First-principles data

- TaPt8 (I4/mmm), (001) surface, 7.8 Å film: r2SCAN meta-GGA workfunction 5.32 eV
- Rh₂B, (001)-oriented film, ca. 8 Å thick, outermost rhodium exchanged for gold: DFT (PBEsol) average nearest-neighbor distance 2.050 Å, thickness excluding van der Waals radii 6.509 Å, substituent–host nearest-neighbor distance in the film 2.083 Å
- Zr₄GaSnC₂ (P6̄m2): PET-OMAD-S (machine-learned potential) atomic volume 17.1 Å3/atom
- Rb3NiO2 (P42/mnm), (100) surface, 6.2 Å film: r2SCAN meta-GGA average nearest-neighbor distance 2.184 Å, slab thickness between the outermost nuclei 4.561 Å, shortest interatomic distance 1.698 Å
- Mg₂Ag₃In (P3̄m1): rVV10 (remark: doubtful: it includes the strain energy of another functional's geometry) formation enthalpy -0.16 eV atom⁻¹
- NaCuBrI (P3m1): HISS calculated lowest direct band-gap energy E_dir 3.418 eV
- NbW3S3Se5 (Cm), neutral Se vacancy (site 5 of 5), 24-atom cell, from the pure elements: rVV10 E_f 2.42 eV
- Mn2IrCo2PtAl2 (P-4m2), Ru substituting for Ir, 1 in 4: r2SCAN meta-GGA near-Fermi-level density of states (DOS, window half-width ≈ 0.4 eV) 0.428 states/eV per atom, spin polarisation near the Fermi level 45.12 %, total spin moment per cell 35.63 μ_B, max. atomic spin moment ms 3.419 μ_B
- (010)-oriented Ca₂N₂S surface (C2/c), d_slab = 7.7 Å: r2SCAN meta-GGA average nearest-neighbor distance 1.968 Å, slab thickness between the outermost nuclei 6.495 Å, shortest interatomic distance 1.183 Å
- (110)-oriented Ta₂AuAl surface (P4mm), d_slab = 8.0 Å: r2SCAN+SOC (remark: doubtful: it includes the strain energy of another functional's geometry) surface energy σ 2.08 J/m^2
- (010)-oriented Ag₂Al surface (P2₁/m), d_slab = 6.0 Å: r2SCAN+SOC workfunction 4.14 eV
- RaAl₂Te₄ (I422), potassium substitutional on radium, 1 in every 4 substituted: r2SCAN meta-GGA cell length a 8.827 Å, c 6.715 Å, ⟨d⟩ from the doped site to its 8 NNs 3.697 Å, relative variation of the volume per atom -0.715 %
- TiNbWN3 (P3m1), neutral N vacancy (next to 3 Nb and 3 Ti), 24-atom cell: WC near-Fermi-level density of states (DOS, window half-width ≈ 0.4 eV) 0.406 states/eV per atom
- (110)-oriented Rb₂AcOsO₆ surface (Fm3̄m), d_slab = 6.1 Å: SevenNet-l3i5 (machine-learned potential) surface energy σ 0.64 J/m^2
- WCo5 (P-62m), (10-10) surface, 11.3 Å film: PBEsol+DMFT largest long-lived d-shell local moment in the paramagnetic state 0.908 μ_B, largest instantaneous d-shell magnetic moment 1.621 μ_B, quasi-particle mass in units of the bare band mass 2.055
- MgHgS2 (Pna21), (010) surface, 12.2 Å film: HSE06 hybrid DFT calculated lowest direct band-gap energy E_dir 2.754 eV